Relaxed structures from a DFT study of Mg on B's site next to Mg on B's site in BN (P63/mmc); at the measured lattice

They can include metastable forms, forms that only their symmetry keeps from distorting, and reference structures, such as a clean host or a free molecule. Many lattices were held, and may come from another functional. Learned potentials proposed many of the starting structures, and made any amorphous part.

A supercell with the defect (82 B, 2 Mg and 84 N atoms, charge -2), relaxed in r2SCAN:
168
Lattice="-8.764 6.5056 -6.661 -8.764 6.5056 6.661 8.764 6.5056 -6.661" pbc="T T T"
N 0.052 11.551 -11.663
N -1.199 13.728 -11.67
B -1.205 12.278 -11.644
B -1.255 9.392 -8.377
B 1.245 9.404 -8.351
B -6.273 9.407 -8.255
B -3.773 9.398 -8.264
B 3.749 9.404 -8.347
N -2.514 10.127 -8.331
N -0.001 10.131 -8.333
N 2.501 10.128 -8.35
B -5.022 11.573 -8.289
B -2.513 11.561 -8.325
B -0.006 11.567 -8.333
N -6.274 12.298 -8.329
N -3.767 12.294 -8.305
N -1.259 12.292 -8.326
B -6.273 13.74 -8.345
B -3.766 13.734 -8.313
B -1.259 13.732 -8.316
N -5.018 14.461 -8.326
N -2.512 14.457 -8.301
B -5.02 15.904 -8.307
N -6.267 16.632 -8.33
N -5.028 10.137 -8.233
N -8.492 13.578 -5.485
B -8.549 12.198 -5.251
Mg -10.302 14.071 -5.346
B -9.902 10.13 -5.176
N -9.808 11.534 -5.221
B -7.404 14.378 -5.203
N -10.015 15.982 -5.235
B 3.787 7.928 -5.068
N -8.664 9.343 -5.093
N 1.283 9.356 -5.052
N 3.767 9.352 -5.142
B 2.529 10.089 -5.097
N -7.461 15.853 -5.135
B -8.757 16.588 -5.132
N -6.205 5.01 -4.992
N -3.699 5.01 -5
N -1.203 5.018 -5.013
N 1.291 5.03 -5.012
N 3.792 5.053 -5.004
B -7.46 5.74 -4.984
B -4.955 5.724 -4.985
B -2.453 5.736 -5.002
B 0.044 5.746 -5.018
B 2.543 5.757 -5.018
B 5.048 5.791 -4.977
N -7.442 7.183 -4.974
N -4.938 7.165 -4.965
N -2.446 7.176 -4.987
N 0.044 7.187 -5.025
N 2.538 7.196 -5.036
N 5.051 7.234 -5.023
B -8.693 7.917 -5.025
B -6.184 7.888 -4.964
B -3.692 7.893 -4.98
B -1.203 7.904 -5.015
B 1.29 7.915 -5.041
B 6.314 7.966 -5.043
N -6.156 9.321 -4.951
N -3.678 9.336 -4.955
N -1.199 9.347 -5
B -7.399 10.045 -5.019
B -2.439 10.068 -4.976
B 0.042 10.078 -5.024
N -7.329 11.464 -5.039
N -2.432 11.514 -4.965
N 0.033 11.523 -5.016
B -6.131 12.23 -4.986
B -1.2 12.247 -4.991
N -6.13 13.678 -4.992
N -3.669 13.687 -4.95
N -1.198 13.694 -4.993
B -4.92 14.41 -4.968
B -2.439 14.416 -4.975
N -4.947 15.858 -4.995
B -6.225 16.568 -5.033
N 6.287 5.085 -4.943
B -4.919 10.059 -4.946
N -4.892 11.502 -4.935
B -3.669 12.24 -4.947
Mg -11.227 11.933 -3.933
N -11.516 13.86 -3.768
B -11.322 13.817 -2.238
N -11.273 12.263 -1.811
N -10.011 14.477 -1.783
B -2.512 2.898 -1.679
B -0.011 2.898 -1.661
N -3.763 3.62 -1.686
N -1.262 3.62 -1.688
N 1.237 3.623 -1.651
B -6.266 5.065 -1.674
B -3.764 5.066 -1.657
B -1.26 5.066 -1.673
B 1.239 5.068 -1.674
N -7.517 5.789 -1.669
N -5.015 5.79 -1.667
N -2.513 5.79 -1.681
N -0.011 5.789 -1.708
B -7.518 7.231 -1.657
B -2.516 7.23 -1.665
N 1.244 7.96 -1.712
B 1.244 9.403 -1.678
N -0.008 10.126 -1.669
B -7.524 11.575 -1.67
B -5.019 11.573 -1.658
B -2.512 11.571 -1.651
B -0.006 11.57 -1.654
N -8.773 12.296 -1.683
N -6.269 12.294 -1.67
N -3.765 12.294 -1.661
N -1.26 12.293 -1.657
B -6.272 13.743 -1.682
B -3.766 13.74 -1.673
B -1.261 13.739 -1.661
B -8.79 13.761 -1.72
N -7.516 14.466 -1.68
N -5.015 14.463 -1.684
N -2.513 14.462 -1.677
B -5.017 7.232 -1.647
B -0.003 7.231 -1.644
N -8.771 7.953 -1.649
N -6.268 7.958 -1.647
N -3.764 7.958 -1.641
N -1.265 7.955 -1.609
B -11.276 9.393 -1.615
B -8.768 9.397 -1.636
B -6.269 9.403 -1.647
B -3.764 9.405 -1.638
B -1.26 9.406 -1.619
N -12.529 10.118 -1.609
N -10.021 10.117 -1.606
N -7.52 10.125 -1.649
N -5.017 10.126 -1.645
N -2.514 10.126 -1.648
B -15.027 11.575 -1.64
B -12.528 11.57 -1.633
B -10.02 11.571 -1.644
N -13.777 12.297 -1.617
B -13.771 13.76 -1.587
N -15.043 14.467 -1.569
N -12.551 14.483 -1.601
N -2.446 2.904 1.542
B -3.756 3.613 1.464
N -3.834 5.007 1.457
N -6.271 5.027 1.586
B -5.005 5.743 1.613
B -7.493 5.751 1.625
N -7.486 7.199 1.629
B -8.721 7.919 1.65
B -6.232 7.927 1.683
N -11.214 9.355 1.673
N -8.723 9.364 1.657
N -6.231 9.38 1.688
B -12.47 10.073 1.669
B -9.969 10.082 1.66
B -7.472 10.092 1.663
B -4.971 10.107 1.701
B -2.456 10.132 1.677
N -5.011 7.209 1.784
N -3.741 9.395 1.808
B -3.819 7.968 2.208
N -7.52 5.789 5.018
B -7.521 7.237 5.042
N -8.776 7.957 5.007
